Task: estimate the SCAN+rVV10 result for AuAl4Si (P4/mmm).
Answer: near-Fermi-level density of states (DOS, window half-width ≈ 0.2 eV) 0.239 states/eV per atom